## BaPdZn2 in Cmcm, orthorhombic, (001)-oriented surface, 11.3 Å thin film
LDA results
vacuum work function: 3.7 eV

## Ru4IrNiAl4 in P4mm, tetragonal, (110)-oriented surface, 4.1 Å thin film
PBEsol results
vacuum work function: 4.9 eV